First-principles data

When a surface Hf atom (bonded to 6 O, and to Cl of the adsorbate; 3.1 Å below the adsorbate-free surface's top heavy atom) beside intact adsorbed Si2Cl6 on amorphous HfO2 with 6.7 OH per nm² (coverage 0.84 per nm²) is calculated with r2SCAN ΔSCF on r2SCAN+rVV10 geometries (remark: its lab check passed, but had no case like this; one small patch, and a learned potential made the glass; at best metastable, as a reacted form is lower; less sure for a transition metal in a compound), the core-level Hf 4f7/2 binding-energy shift (relative to the substrate's own line) is 0.54 eV, the initial-state part of the Hf 4f7/2 shift (relative to the substrate's own line) is 0.54 eV and the final-state (screening) part of the Hf 4f7/2 shift (relative to the substrate's own line) is 0.00 eV.